Calculated properties

Q: What does revTPSS give for Pd5NiGe3 (space group Amm2) (+2.4% uniaxial strain along [010])?
A: The calculated bandgap is 0.00 eV.

Task: estimate the LDA result for ZrMoC$_{2}$ (space group No. 123) (biaxially strained by -1.5% in the (001) plane).
Answer: calculated bandgap 0.00 eV

Q: What does PBEsol give for Cr$_{2}$FeRuN (space group No. 123) (biaxially strained by -1% in the (110) plane)?
A: The calculated bandgap is 0.00 eV.

Task: estimate the HSE06@PBE result for Cs$_{2}$PdF$_{6}$ (space group No. 225) (uniaxial strain ε = -2% along [111]).
Answer: calculated bandgap 4.48 eV

Q: What does PW91 give for CoPtFe (space group No. 156)?
A: The calculated bandgap is 0.00 eV.

Q: What does PBE give for AuPdIn (space group No. 194) (lattice fixed to that of AuCuIn)?
A: The calculated bandgap is 0.00 eV.

Q: What does PBEsol0 give for NaYAsBr (space group No. 160) (at 4 GPa)?
A: The calculated bandgap is 3.03 eV.

Q: What does vdW-DF-cx give for HfZrTiO$_{6}$ (space group No. 156)?
A: The calculated bandgap is 1.88 eV.

Task: estimate the GLLB-SC result for SnGe$_{2}$N$_{4}$ (space group No. 160).
Answer: calculated bandgap 1.94 eV

Q: What does PBE give for HfZrSi$_{2}$O$_{8}$ (space group No. 82)?
A: The calculated bandgap is 4.27 eV.

Task: estimate the PBE+U result for Ca$_{3}$ZnF$_{8}$ (space group No. 65) (biaxially strained by -3.6% in the (100) plane).
Answer: calculated bandgap 6.61 eV

Q: What does HSE06@PBE give for K$_{2}$NbBiO$_{6}$ (space group No. 225)?
A: The calculated bandgap is 2.14 eV.

Task: estimate the LDA result for CrTaS$_{4}$ (space group No. 187) (at 2 GPa).
Answer: calculated bandgap 0.00 eV

Task: estimate the B3LYP result for Al$_{7}$P$_{3}$As$_{2}$Sb$_{2}$ (space group No. 160) (biaxially strained by -4.5% in the (0001) plane).
Answer: calculated bandgap 0.73 eV

Task: estimate the r2SCAN result for Y$_{2}$TaNbO$_{8}$ (space group No. 3) (at 12 GPa).
Answer: calculated bandgap 4.08 eV

Q: What does r²SCANh give for Ce2BaSnO6 (space group R3) (on the lattice of Ce2SnPbO6)?
A: The calculated bandgap is 2.43 eV.

Q: What does GW (G0W0 from LDA) give for LiAuCl$_{2}$ (space group No. 156)?
A: The calculated bandgap is 2.88 eV.

Q: What does revPBE+D3(BJ) give for Na$_{2}$HgI$_{4}$ (space group No. 82) (lattice fixed to that of Ag$_{2}$HgI$_{4}$)?
A: The calculated bandgap is 2.40 eV.

Q: What does HSE06 give for a two-dimensional crystal of Ti$_{2}$Se$_{3}$S?
A: The calculated bandgap is 1.35 eV.

Q: What does PBEsol give for Fe2GaSi (space group P-6m2)?
A: The calculated bandgap is 0.00 eV.

Task: estimate the PBE0 result for 2H-tungsten(IV) telluride (space group No. 194) (biaxially strained by -3% in the (0001) plane).
Answer: calculated bandgap 1.74 eV
When WTe2 (1T') is measured, the band gap is 0.06 eV (monolayer, film, epitaxial, approximate, spin-orbit gap, STS and ARPES).

Task: estimate the LDA (VWN) result for Ta2GeSi3 (space group Amm2) (on the lattice of W2GeSi3).
Answer: calculated bandgap 0.00 eV
In the lab, unstrained TaGe0.5Si1.5 (alloy) shows a band gap of 0 eV (metallic, no gap).

Q: What does PBEsol give for TaNb4VN6 (space group P4/mmm) (at 2.5 GPa)?
A: The calculated bandgap is 0.00 eV.

Q: What does HSEsol give for VCoSi (space group No. 216) (biaxially strained by +3% in the (001) plane)?
A: The calculated bandgap is 1.25 eV.